[GGA-PBE] Na2Nb3B12 (R-3m): B0 = 157 GPa
[r²SCAN] Pt3Mn2TiSb3 (Imm2): site magnetic moment (max.) = 4.24 μ_B, saturation magnetization = 0.58 T, abs(P(EF)) = 100 %, min(E_non-FM) − EFM = 38 meV per magnetic atom
[r²SCAN] LaNi2Al3 (Cmcm): shear modulus μ = 61 GPa, tensile modulus = 154 GPa
[r²SCAN] SnNiCa (I4_1md): net magnetization = 0.00 μB per atom
[r²SCAN] Ir3ScB (Pm-3m), (110) slab: surface energy = 2.44 J/m²
[r²SCAN] TlHgF3 (R3m): heat of formation = -1.72 eV atom⁻¹
[r2SCAN+rVV10] tetragonal CsAuBr3 perovskite (I4/mmm): shear modulus μ = 9 GPa, tensile modulus = 23 GPa
[r²SCAN] PtNiSi (Pnma): density = 12.39 g/cm^3, energy relative to competing phases = 24 meV/atom, cohesion energy = 5.63 eV atom⁻¹, electronic density of states at the Fermi level N(EF) = 0.16 per eV per atom
[r2SCAN+U] TiFeCsO4 (C2): net magnetization = 0.00 μB per atom
[r²SCAN] LuY2P3 (P-3m1): density = 5.53 g/cm^3, energy relative to competing phases = 3 meV/atom, cohesion energy = 5.63 eV atom⁻¹, electronic density of states at the Fermi level N(EF) = 0.08 per eV per atom
[r²SCAN] MnLiO2 (Cm): net magnetization = 0.00 μB per atom
[optB86b-vdW] PaTi2 (R-3m): calculated bandgap energy = 0.00 eV
[r²SCAN] Cr2NaF6 (C2/c): site magnetic moment (max.) = 3.09 μ_B, saturation magnetization = 0.76 T, min(E_non-FM) − EFM = 2.7 meV per magnetic atom
[r2SCAN+U+rVV10] MoInI2Br4 (Pmma): net magnetization = 0.00 μB per atom
[HSEsol] BeSe (R3m): heat of formation = -0.96 eV atom⁻¹
[r²SCAN] Fe2LaSi2 (I4/mmm): density = 5.94 g/cm^3, cohesion energy = 5.00 eV atom⁻¹
[r²SCAN] AgCaP (P-62m): heat of formation = -0.88 eV atom⁻¹
[r²SCAN] AgRb2F4 (Cmce): heat of formation = -2.30 eV atom⁻¹
[r2SCAN+U] TaTiO4 (Pc): heat of formation = -3.23 eV atom⁻¹
[GGA-PBE] U3P2Te2 (I2_13): heat of formation = -0.70 eV atom⁻¹
[r2SCAN+U] Mg2FeSnO6 (R3): calculated Eg (direct) = 0.95 eV
[r²SCAN] Bi2B3O6(PO4) (P1): heat of formation = -2.17 eV atom⁻¹
[r²SCAN] Mn2Ga3 (P4/m): heat of formation = -0.18 eV atom⁻¹
[PBE0] MgN2O6 (Pa-3): net magnetization = 0.00 μB per atom